NbHfSe in #129 | r2SCAN+rVV10 | total magnetic moment per atom: 0.00 μ_B/atom